Computed values

## Heusler MnFe2Al (Fm-3m), Co substituting for Fe, 1 in 16
r2SCAN results
remark: not the ground state
density of states within about 0.4 eV of the Fermi level: 0.924 states/eV per atom
spin polarisation near the Fermi level: -46.08 %
net spin moment of the cell: 61.34 μB
largest spin moment on one atom: 2.927 μB

## PdPtGe (Pm), Zn substituting for Pd (site 1 of 3), 16.7% Zn
PBE results
density of states within about 0.4 eV of the Fermi level: 0.190 states/eV per atom